Computed values

Q: What does HSE give for UNi6Ge6 (P6/mmm) (remark: doubtful)?
A: The formation energy from the elements is -0.38 eV per atom.

Q: What does PBE0-1/3 give for AlCsS2 (C2/c)?
A: The theoretical minimum direct energy gap is 5.807 eV.

Q: What does EAM (force field) give for fcc Ru?
A: The longitudinal sound speed in the polycrystalline material is 7.181 km/s, the transverse sound velocity v_t of the polycrystalline aggregate is 4.221 km/s and the Debye temperature from elastic constants is 573.6 K.
When Ru (A3, P63/mmc) is measured, the Debye temperature is 580 K. When Ru (P63/mmc) is measured, the longitudinal speed of sound is 6530 m/s and the transverse speed of sound is 3668 m/s, or 3.668 km/s (polycrystal, 293 K).

Q: What does AM05 give for half-Heusler PbPtZr?
A: The hole effective mass m_h* harmonically averaged over directions is 0.380 m₀, the modulus of rigidity (Hill average) is 54.93 GPa, the Young's modulus (Voigt–Reuss–Hill average) is 144.4 GPa, the c11 is 197.6 GPa and the c12 is 96.20 GPa.

Q: What does PET-MAD-S 1.6 (machine-learned potential) give for Zn2CdMg2Te5 (I-4m2)?
A: The formation energy from the elements is -0.78 eV per atom.

Task: estimate the HSE result for Mo3CrV8 (C2/m) (+1.5% biaxial strain in (100), no Poisson relaxation).
Answer: theoretical energy gap 0.00 eV

Task: estimate the r²SCAN result for Sn2CoPd9 (P4/mmm).
Answer: R at 589 nm 67.39 %, index of refraction at 589 nm 2.738, extinction coefficient k at 589 nm 4.428, index of refraction at 193 nm 1.260 and extinction coefficient k at 193 nm 1.590

Task: estimate the PET-OMat-S (machine-learned potential) result for MnMo7 (P4/mmm).
Answer: modulus of rigidity (Hill average) 100.7 GPa, Young's modulus (Voigt–Reuss–Hill average) 262.2 GPa, c11 351.7 GPa, c12 171.0 GPa, c13 139.2 GPa and c33 383.3 GPa

Q: What does r2SCAN+rVV10 give for Co2TiGe (P4/mmm) (remark: doubtful: it includes the strain energy of another functional's geometry)?
A: The energy per atom referenced to the Fm-3m atomic arrangement is 323.4 meV/atom.

Q: What does r²SCAN give for PtRhIr2Ca4N4 (Fmmm)?
A: The crystallographic density D_x is 7.464 g cm⁻³, the average nearest-neighbor distance is 2.103 Å, the unit cell dimension a is 7.445 Å, the lattice parameter b is 7.502 Å, the length of lattice vector c is 14.32 Å and the mean Rh-site bond distance (CN = 2) is 1.851 Å.

Task: estimate the PET-OMAD-S (machine-learned potential) result for SnIn3Pt4 (Fmmm) (lattice parameters set to Pt4In3Ga values) (remark: doubtful: this method may have relaxed the cell to another structure than the given one).
Answer: modulus of rigidity (Hill average) 33.57 GPa and Young's modulus (Voigt–Reuss–Hill average) 95.08 GPa

Task: estimate the GGA-PBEsol result for PdLuLiGe (F-43m) (remark: doubtful).
Answer: one-third of the trace of the high-frequency dielectric tensor 22.31 and directionally averaged long-wavelength refractive index 4.723